DFT results

With r2SCAN+rVV10, we obtain for Ba$_2$InSnTe$_5$ (Cmc2$_1$, no. 36) a states at the Fermi level per eV per atom of its element (Ba 5d) of 0.080, a states at the Fermi level per eV per atom of its element (In 5s) of 0.041, a states at the Fermi level per eV per atom of its element (In 5p) of 0.055, a states at the Fermi level per eV per atom of its element (Sn 5s) of 0.52, a states at the Fermi level per eV per atom of its element (Sn 5p) of 0.13 and a states at the Fermi level per eV per atom of its element (Te 5s) of 0.005. Calculations on Y$_3$Ni$_2$Si$_3$ (Cmcm, no. 63) with DFT (r2SCAN) yield a states at the Fermi level per eV per atom of its element (Y 4d) of 0.35, a states at the Fermi level per eV per atom of its element (Ni 3d) of 0.33 and a states at the Fermi level per eV per atom of its element (Si 3p) of 0.19. With DFT (r2SCAN), we obtain for Sr$_3$Ga$_4$Al$_2$ (C2/m, no. 12) a states at the Fermi level per eV per atom of its element (Sr 4d) of 0.36, a states at the Fermi level per eV per atom of its element (Ga 4s) of 0.024, a states at the Fermi level per eV per atom of its element (Ga 4p) of 0.38 and a states at the Fermi level per eV per atom of its element (Al 3p) of 0.19. Calculations on Pt$_9$In$_2$Al (P4/mmm, no. 123) with DFT (r2SCAN) yield a states at the Fermi level per eV per atom of its element (Pt 5d) of 0.79, a states at the Fermi level per eV per atom of its element (In 5s) of 0.16, a states at the Fermi level per eV per atom of its element (In 5p) of 0.11 and a states at the Fermi level per eV per atom of its element (Al 3p) of 0.11. With r2SCAN+rVV10, we obtain for RbEuSiS$_4$ (P2$_1$2$_1$2$_1$, no. 19) a states at the Fermi level per eV per atom of its element (Eu 5d) of 0.029, a states at the Fermi level per eV per atom of its element (Eu 4f) of 0.78, a states at the Fermi level per eV per atom of its element (Si 3p) of 0.002 and a states at the Fermi level per eV per atom of its element (S 3p) of 0.14. With DFT (r2SCAN), we obtain for Ni$_9$Zn$_2$Sb (P4/mmm, no. 123) a states at the Fermi level per eV per atom of its element (Ni 3d) of 0.59, a states at the Fermi level per eV per atom of its element (Zn 3d) of 0.021, a states at the Fermi level per eV per atom of its element (Sb 5s) of 0.067 and a states at the Fermi level per eV per atom of its element (Sb 5p) of 0.23. Calculations on Yb$_4$As$_3$ (I$\bar{4}$3d, no. 220) with r2SCAN+rVV10 yield a states at the Fermi level per eV per atom of its element (Yb 5d) of 0.093, a states at the Fermi level per eV per atom of its element (Yb 4f) of 3.45, a states at the Fermi level per eV per atom of its element (As 4s) of 0.005 and a states at the Fermi level per eV per atom of its element (As 4p) of 0.095. With DFT (r2SCAN), we obtain for Zr2Ni5Ir (Pbam) a states at the Fermi level per eV per atom of its element (Zr 4d) of 0.14, a states at the Fermi level per eV per atom of its element (Ni 3d) of 0.55 and a states at the Fermi level per eV per atom of its element (Ir 5d) of 0.60.